DFT results

## K4(CO3)(O2) (P-1)
r2SCAN meta-GGA results
volume: 17.9 Å³ per atom